{"compound": "α-cristobalite SiO2(101) with 4.9 single silanols per nm²", "system": "reaction O-H* + Al(OMe)3 → O-Al(OMe)2* + MeOH (first ligand exchange), 1.63 nm² cell", "method": "r2SCAN+rVV10", "highest occupied level of the slab relative to the vacuum level before the reaction [eV]": -8.31, "slab LUMO energy relative to vacuum before the reaction step [eV]": -1.59, "Δμ_⊥ per cell (TS minus unreacted surface, positive toward vacuum) [e Å]": 0.34}